DFT results

Task: estimate the PBEsol result for a neutral Si-on-Ni antisite in SrNi2Si2 (space group I4/mmm) (25-atom cell, from the pure elements).
Answer: formation enthalpy 0.51 eV

Q: What does SevenNet-l3i5 (machine-learned potential) give for a neutral indium-on-antimony antisite defect (site 1 of 6) in In3Ga4AsSb6 (space group #8) (42-atom cell, from the pure elements)?
A: The formation enthalpy is 0.77 eV.

Q: What does PET-OMat-S (machine-learned potential) give for a neutral chromium self-interstitial in AgCrTiS4 (space group #10) (28-atom cell, from the pure elements)?
A: The formation enthalpy is 0.49 eV.

Q: What does SCAN give for a neutral hafnium vacancy defect in Hf2CSb (space group #194) (32-atom cell, from the pure elements) (remark: doubtful: it includes the strain energy of another functional's geometry)?
A: The formation enthalpy is 3.72 eV.

Q: What does OFR2 give for a neutral antimony-on-indium antisite defect (site 7 of 8) in ordered InP0.875Sb0.125 (space group #160) (48-atom cell, from the pure elements) (remark: doubtful: it includes the strain energy of another functional's geometry)?
A: The formation enthalpy is 1.53 eV.

Q: What does PBEsol give for a neutral O interstitial in Tl4ZrTe4 (space group C2/m) (27-atom cell, from the pure elements)?
A: The formation enthalpy is -2.11 eV.

Task: estimate the SevenNet-0 (machine-learned potential) result for a neutral cadmium-on-zinc antisite defect (site 2 of 2) in ordered Cd0.25Hg0.25Zn0.5S (space group #6) (32-atom cell, from the pure elements).
Answer: formation enthalpy 0.25 eV

Q: What does PBEsol give for a neutral C vacancy (site 1 of 3) in Nb2Ti3C5 (space group R-3m) (40-atom cell, from the pure elements)?
A: The formation enthalpy is 0.75 eV.

Q: What does SevenNet-l3i5 (machine-learned potential) give for a neutral Ag vacancy (12-fold site) in Mg5HfAg4 (space group P4/mmm) (40-atom cell, from the pure elements)?
A: The formation enthalpy is 0.76 eV.

Task: estimate the r2SCAN result for a neutral magnesium-on-nickel antisite defect in MgNi4As2 (space group #136) (28-atom cell, from the pure elements).
Answer: formation enthalpy 0.31 eV

Q: What does HSE06 give for a neutral oxygen vacancy defect (site 6 of 6) in SrPbTi2O6 (space group #12) (40-atom cell, from the pure elements) (remark: doubtful: it includes the strain energy of another functional's geometry)?
A: The formation enthalpy is 4.06 eV.

Q: What does r²SCAN+SOC give for a neutral tantalum-on-platinum antisite defect in TaRu2Pt (space group #123) (32-atom cell, from the pure elements) (remark: doubtful: it includes the strain energy of another functional's geometry)?
A: The formation enthalpy is 1.52 eV.

Task: estimate the HSE06 result for a neutral Al vacancy (site 2 of 2) in Ti12NiAl3 (space group P4/mmm) (32-atom cell, from the pure elements) (remark: doubtful: it includes the strain energy of another functional's geometry).
Answer: formation enthalpy 2.59 eV

Q: What does r2SCAN give for a neutral lithium interstitial defect in TaNbSi3C5 (space group #156) (40-atom cell, from the pure elements)?
A: The formation enthalpy is 0.69 eV.

Task: estimate the LDA result for a neutral indium vacancy defect (next to 3 N and 1 P) in In4Al2N3P3 (space group #8) (36-atom cell, from the pure elements) (remark: doubtful: it includes the strain energy of another functional's geometry).
Answer: formation enthalpy 2.92 eV

Task: estimate the MACE-MPA-0 (machine-learned potential) result for a neutral oxygen interstitial defect in ordered GeS0.375Se0.625 (space group #1) (32-atom cell, from the pure elements) (remark: doubtful: it includes the strain energy of another functional's geometry).
Answer: formation enthalpy -0.45 eV

Q: What does LDA give for a neutral nickel-on-germanium antisite defect in NiIn2GeO6 (space group #146) (40-atom cell, from the pure elements) (remark: doubtful: it includes the strain energy of another functional's geometry)?
A: The formation enthalpy is 2.96 eV.

Task: estimate the HSE06 result for a neutral tellurium-on-rhodium antisite defect in KRhTe2 (space group #166) (28-atom cell, from the pure elements) (remark: doubtful: it includes the strain energy of another functional's geometry).
Answer: formation enthalpy 2.99 eV

Task: estimate the rev-vdW-DF2 result for a neutral S vacancy in MoSSe (space group Pmma) (24-atom cell, from the pure elements).
Answer: formation enthalpy 3.30 eV

Q: What does PBEsol give for a neutral Cu vacancy (6-fold site) in Ca3Cu7Zn2 (space group C2/m) (36-atom cell, from the pure elements)?
A: The formation enthalpy is 1.16 eV.

Q: What does optB86b-vdW give for a neutral La vacancy in LaCu4In (space group F-43m) (24-atom cell, from the pure elements) (remark: doubtful: it includes the strain energy of another functional's geometry)?
A: The formation enthalpy is 2.34 eV.

Task: estimate the rev-vdW-DF2 result for a neutral Nb vacancy in TiNbAl2 (space group P4/mmm) (32-atom cell, from the pure elements) (remark: doubtful: it includes the strain energy of another functional's geometry).
Answer: formation enthalpy 1.63 eV

Task: estimate the PET-OMat-S (machine-learned potential) result for a neutral potassium vacancy defect (6-fold site) in K3CrH6 (space group #225) (40-atom cell, from the pure elements).
Answer: formation enthalpy 0.99 eV

Task: estimate the HSE06 result for a neutral carbon interstitial defect in palladium ditelluride (PdTe2) (space group #62) (24-atom cell, Te-rich) (remark: doubtful: it includes the strain energy of another functional's geometry).
Answer: formation enthalpy 3.62 eV

Q: What does MACE-MPA-0 (machine-learned potential) give for a neutral gallium vacancy defect (site 5 of 5) in Y2PdGa7 (space group #115) (30-atom cell, from the pure elements) (remark: doubtful: a label or description may not fit the structure that was computed)?
A: The formation enthalpy is -0.10 eV.

Task: estimate the MACE-MPA-0 (machine-learned potential) result for a neutral nitrogen vacancy defect (next to 3 Hf and 3 Ti) in Ti5Hf2C2N5 (space group #2) (28-atom cell, from the pure elements).
Answer: formation enthalpy 3.27 eV

Q: What does vdW-DF-C09 give for a neutral Zr vacancy (site 2 of 3) in Zr3TaWC5 (space group Cm) (30-atom cell, from the pure elements) (remark: doubtful: it includes the strain energy of another functional's geometry)?
A: The formation enthalpy is 9.29 eV.

Q: What does r²SCAN+rVV10 give for a neutral ruthenium vacancy defect in NbRuFePt (space group #47) (32-atom cell, from the pure elements) (remark: doubtful: it includes the strain energy of another functional's geometry)?
A: The formation enthalpy is 2.11 eV.

Q: What does SevenNet-0 (machine-learned potential) give for a neutral magnesium vacancy defect in a sheet of Mg2MnI6 (36-atom cell, from the pure elements)?
A: The formation enthalpy is 2.92 eV.

Q: What does r2SCAN give for a neutral europium-on-zinc antisite defect (5-fold site) in EuZn2Sn2 (space group #129) (30-atom cell, from the pure elements)?
A: The formation enthalpy is 1.33 eV.

Task: estimate the SevenNet-l3i5 (machine-learned potential) result for a neutral Fe-on-Pt antisite in Fe3Pt (space group Pm-3n) (32-atom cell, Fe-rich).
Answer: formation enthalpy 0.80 eV

Q: What does r2SCAN give for a neutral Ta vacancy in YTaGe (space group I4/mmm) (30-atom cell, from the pure elements)?
A: The formation enthalpy is 2.09 eV.